DFT-HSE06 gives Na6AsBi (space group P-6m2) an a of 5.254 Å, a c-axis length of 9.328 Å, a D_calc of 3.141 g/cc, an average distance from each atom to its closest neighbor of 3.011 Å and a shortest interatomic distance d_min of 2.993 Å.
DFT-r2SCAN predicts that Mg substituting for Na in Na2SnF6 (space group P-31m) (1 in 6) has an a of 5.389 Å, a c-axis length of 4.706 Å, an avg. dopant–NN distance (6 neighbors) of 2.046 Å and a volume change per atom of -2.213 %.
DFT-r2SCAN gives the Ta_Sc defect (8-fold site) in Sc4Pt3Ag (space group R-3m) (1 in 16) an a of 4.686 Å, a c-axis length of 22.98 Å, an avg. dopant–NN distance (8 neighbors) of 2.748 Å and a volume change per atom of 0.310 %.
DFT-r2SCAN predicts that the Te_I defect in Zn3AsBr2I (space group Pm) (1 in 4) has an a of 6.738 Å, a b-axis length of 4.032 Å, a c-axis length of 7.400 Å, an avg. dopant–NN distance (3 neighbors) of 2.565 Å and a volume change per atom of -1.721 %.
DFT-r2SCAN predicts that the Bi_Si defect (site 1 of 2) in orthorhombic FeSi2 (1 in 16) has an a of 10.09 Å, a b-axis length of 7.795 Å, a c-axis length of 7.901 Å, an avg. dopant–NN distance (9 neighbors) of 2.615 Å and a volume change per atom of 5.910 %.
DFT-HSE06 predicts that ZnTiO3 (space group P-1) has an a of 5.483 Å, a b-axis length of 5.483 Å and a c-axis length of 5.783 Å.
Experimentally, Cu2MnSnSe4 (I-42m) has a = 5.762 Å (tetragonal). DFT-r2SCAN predicts that stannite Cu2MnSnSe4 (space group I-42m) has an a of 5.765 Å and a c-axis length of 11.40 Å.
r2SCAN+D3(BJ) predicts that the Bi_Sb defect (site 2 of 2) in SbS2 (space group C2/m) (1 in 12) has an a of 15.34 Å, a b-axis length of 3.917 Å, a c-axis length of 11.57 Å, an avg. dopant–NN distance (5 neighbors) of 2.771 Å and a volume change per atom of -0.065 %.
DFT-r2SCAN gives the Ga_Sn defect in YRh5SnP2 (space group P4/mmm) (1 in 4) an a of 4.010 Å, a c-axis length of 8.539 Å, an avg. dopant–NN distance (12 neighbors) of 2.802 Å and a volume change per atom of -0.873 %.
DFT-r2SCAN predicts that the Sn_V defect in MgV2O4 (space group I4_1/amd) (1 in 8) (remark: not the ground state) has an a of 6.015 Å, a c-axis length of 8.428 Å, an avg. dopant–NN distance (6 neighbors) of 2.060 Å and a volume change per atom of 3.186 %.
DFT-r2SCAN predicts that Ba3SrCa2 (space group P4/mmm) has an a of 4.864 Å, a c-axis length of 14.35 Å, a D_calc of 2.837 g/cc, an average distance from each atom to its closest neighbor of 4.165 Å and a shortest interatomic distance d_min of 4.140 Å.
Experiment gives PdAl3 (phase not stated) a density of 4.583 g/cm³ (X-ray). DFT-r2SCAN gives PdAl3 (space group Pnma) an a of 6.706 Å, a b-axis length of 7.721 Å, a c-axis length of 5.014 Å, a D_calc of 4.794 g/cc, an average distance from each atom to its closest neighbor of 2.531 Å and a shortest interatomic distance d_min of 2.525 Å.
DFT-PBEsol gives the Ti_Hf defect in MgHf2Ni9 (space group P4/mmm) (1 in 8) an a of 3.651 Å, a c-axis length of 10.87 Å, an avg. dopant–NN distance (12 neighbors) of 2.537 Å and a volume change per atom of -0.788 %.
HSE06+D3 gives Hf3S3Se2Te (space group Cm) an a of 14.42 Å, a b-axis length of 3.713 Å, a c-axis length of 8.922 Å, a D_calc of 6.692 g/cc, an average distance from each atom to its closest neighbor of 2.587 Å and a β angle of the conventional unit cell of 107.6 °.
DFT-r2SCAN predicts that the Ba_Ca defect in CaAl2S4 (space group I422) (1 in 4) has an a of 7.388 Å, a c-axis length of 5.877 Å, an avg. dopant–NN distance (8 neighbors) of 3.228 Å and a volume change per atom of 4.116 %.
DFT-r2SCAN gives Mg2Ag3In (space group Cmmm) an a of 4.749 Å, a b-axis length of 14.24 Å, a c-axis length of 6.578 Å, a D_calc of 7.272 g/cc, an average distance from each atom to its closest neighbor of 2.857 Å and a shortest interatomic distance d_min of 2.836 Å.